Simulation summary

| compound | system | theory | remark | result |
|---|---|---|---|---|
| amorphous Si3N4 with 4.3 NH2 and 4.3 NH per nm², carrying the product of N-H* + Ru(EtCp)(NC4H4) → N-Ru(EtCp)* + pyrrole | H2 adsorbed, supercell area of 1.16 nm² | transition-state theory on r2SCAN+rVV10 | not checked against measurements; one patch of a glass that a learned potential made; the precursor's own reaction is doubtful; the slab has a lower form | Arrhenius desorption activation energy of the intact molecule at 250 °C 0.00 eV; log10 of the pre-exponential for desorption of the adsorbed molecule without reaction, in s⁻¹, at 250 °C 12.9; base-10 logarithm of the rate constant for desorption of the intact molecule in s⁻¹ at 150 °C 12.8; base-10 logarithm of the rate constant for desorption of the intact molecule in s⁻¹ at 250 °C 12.9; base-10 logarithm of the rate constant for desorption of the intact molecule in s⁻¹ at 350 °C 12.9; base-10 logarithm of the rate constant for desorption of the intact molecule in s⁻¹ at 450 °C 12.8 |
| bare (001) surface of tetragonal β-Mo2N-type W2N | HfCl4 adsorbed on a full inhibitor layer of (dimethylamino)trimethylsilane (bound by SiMe3(NMe2) → SiC5H14N* + ½ H2; 2.0 per nm²), less one molecule per cell,, at a gas pressure of 10 Pa, in a 1.46 nm² simulation cell | transition-state theory on r2SCAN+rVV10 | not checked against measurements; its electronic state is in doubt; the slab has a lower form; with estimated vibrations | log10(equilibrium coverage) of the molecularly adsorbed species at 250 °C, as a fraction of sites and with reactions neglected 0.0 |
| hexagonal-phase La2O3(0001) hydroxylated to 10.0 OH groups/nm² | tricarbonyl(trimethylenemethane)ruthenium adsorbed on a full inhibitor layer of aniline (bound by aniline + OH* → C6H6N* + H2O; 3.3 per nm²), less one molecule per cell,, supercell area of 1.20 nm² | transition-state theory on HSE06-D3(BJ)//r2SCAN+rVV10 | not checked against measurements; the slab has a lower form; the surface has many forms, and lower ones may exist; with estimated vibrations | Arrhenius desorption activation energy of the intact molecule at 250 °C 0.76 eV; base-10 logarithm of the rate constant for desorption of the intact molecule in s⁻¹ at 150 °C 8.4; base-10 logarithm of the rate constant for desorption of the intact molecule in s⁻¹ at 250 °C 10.2; base-10 logarithm of the rate constant for desorption of the intact molecule in s⁻¹ at 350 °C 11.4 |
| bare Ru(0001) slab | reaction Ru(tmm)(CO)3 → Ru(tmm)(CO)2* + CO* (Ru(tmm)(CO)3 = tricarbonyl(trimethylenemethane)ruthenium) at a full inhibitor layer of CF3C2H4SH (bound by CF3C2H4SH → C3H4SF3* + ½ H2; 5.7 per nm²), less one molecule per cell,, supercell area of 1.57 nm² | r2SCAN+rVV10 | the inhibitors move aside, over an unknown barrier; the reference layer relaxed to a lower form | shorter reacting Ru-C distance at the transition state 1.96 Å; max of the two reacting Ru-C distances at the TS 2.16 Å; saddle-point distance d_TS between the reacting Ru atoms 2.65 Å |
| unpassivated a-HfO2 slab without adsorbates | reaction [C2H6N]* + Ru(tmm)(CO)3 → [C2H6N]Ru(tmm)(CO)2* + CO (Ru(tmm)(CO)3 = tricarbonyl(trimethylenemethane)ruthenium) at a full inhibitor layer of (dimethylamino)trimethylsilane (bound by SiMe3(NMe2) → SiC3H9* + C2H6N*; 0.8 per nm²), supercell area of 1.19 nm² | rev-vdW-DF2//r2SCAN+rVV10 | not checked against measurements; an unconfirmed saddle; one patch of a glass that a learned potential made | TS energy relative to separated reactants 1.48 eV; activation barrier from the adsorbed state 2.33 eV |
| clean TiN(100) | reaction Ru(chd)(CO)3 → Ru(chd)(CO)2* + CO* (Ru(chd)(CO)3 = tricarbonyl(1,3-cyclohexadiene)ruthenium) at a full inhibitor layer of aniline (bound by aniline → C6H6N* + ½ H2; 4.5 per nm²), supercell area of 1.78 nm² | rev-vdW-DF2//r2SCAN+rVV10 | not checked against measurements; from a constrained structure, not a true saddle | TS energy relative to separated reactants 4.41 eV; activation barrier from the adsorbed state 4.83 eV; TS energy on the inhibited surface relative to that on the uninhibited surface, each at its best site 4.87 eV |
| bare Cu(111) | reaction Ru(PhEt)(Et-chd) → Ru(PhEt)* + Et-chd* (Ru(PhEt)(Et-chd) = (1-ethyl-1,4-cyclohexadiene)(ethylbenzene)ruthenium) at a full inhibitor layer of aniline (bound by aniline → C6H6N* + ½ H2; 5.4 per nm²), less one molecule per cell,, 1.48 nm² cell | optB88-vdW//r2SCAN+rVV10 | not checked against measurements; a surface atom is drawn up, over an unknown barrier; from a constrained structure, not a true saddle; the inhibitors move aside, over an unknown barrier | TS energy relative to separated reactants 2.24 eV; activation barrier from the adsorbed state 3.15 eV; TS energy on the inhibited surface relative to that on the uninhibited surface, each at its best site 2.42 eV |
| hydroxylated wz-ZnO(0001) slab with a bridging OH surface density of 5.6 nm⁻² | reaction O-H* + HfCp(NMe2)3 → O-Hf(C5H5)(NMe2)2* + HNMe2 (HfCp(NMe2)3 = (cyclopentadienyl)tris(dimethylamido)hafnium), at a gas pressure of 10 Pa, in a 1.08 nm² simulation cell | transition-state theory on r2SCAN+rVV10 | this method missed its lab check on sticking probabilities; a lower path may exist; a lower, reacted state exists; includes a rearrangement of the surface; other bonds change too; the adsorbed molecule has a nearly broken bond; the polar slab has an unscreened field | log10 of the net turnover frequency in s⁻¹ at 150 °C, neglecting competing reactions 4.1; log10 of the net turnover frequency in s⁻¹ at 250 °C, neglecting competing reactions 4.1; log10 of the net turnover frequency in s⁻¹ at 350 °C, neglecting competing reactions 4.0; log10 of the net turnover frequency in s⁻¹ at 450 °C, neglecting competing reactions 4.0 |